Task: estimate the r2SCAN+U+rVV10 shifted to the HSE06 gap result for KWCl6 (C2/c).
Answer: refractive index for 589 nm light polarised parallel to the b-axis 2.44, refractive index (589 nm, 3° from c) 2.44 and refractive index at 589 nm nearly parallel to a* 2.60

Q: What does r2SCAN give for Al3Zr5Sc (P6_3/mcm)?
A: The μ_0M_s is 0.061 T and the DOS spin polarization at E_F is 11 %.

Q: What does r2SCAN give for ZrHfAs2Te2 (Imm2)?
A: The reflectance trough wavelength is 540 nm and the minimum reflectance of the dip is 38 %.

Q: What does r2SCAN give for IrRu5Ti6 (Immm)?
A: The bulk modulus B_0 is 234 GPa.

Q: What does r2SCAN+rVV10 give for CuInTe2 (R3m)?
A: The average net Bader charge per Cu atom is 0.21 e, the average net Bader charge per In atom is 0.76 e and the average net Bader charge per Te atom is -0.48 e.

Q: What does HSE06 give for Sn4In2Ir4Ba (I-42m)?
A: The theoretical VBM–CBM gap is 0.40 eV.

Q: What does r2SCAN give for Ga2Co4Y2La (C2/m)?
A: The m(La) is -0.08 μ_B and the m(Y) is -0.11 μ_B.

Task: estimate the r2SCAN result for Mn4Se2S3 (C2/m).
Answer: electronic density of states at the Fermi level N(E_F) 0.30 per eV per atom

Q: What does r2SCAN give for WSnO4 (P2/c)?
A: The r²SCAN bandgap excluding SOC is 2.40 eV.
As measured, WSnO4 (β, cubic, P213) has a band gap of 2.6 eV.

Q: What does r2SCAN+U give for CoV2O10P2 (P2_1/c)?
A: The average electron effective mass is 6.00 mₑ.

Task: estimate the r2SCAN result for NaGaSiS4 (Cmcm).
Answer: r²SCAN bandgap excluding SOC 2.28 eV

Task: estimate the r2SCAN result for Al2GaP3 (Cc).
Answer: r²SCAN bandgap excluding SOC 1.92 eV